| compound | space group | method | resistivity ρ at 300 K [μΩ·cm] |
|---|---|---|---|
| orthorhombic C3 Ta1 Zr2 | Immm, orthorhombic | DFT-PBEsol | 16.8 |
| orthorhombic Cu3 Ir1 | Pmm2, orthorhombic | DFT (r2SCAN) | 12.0 |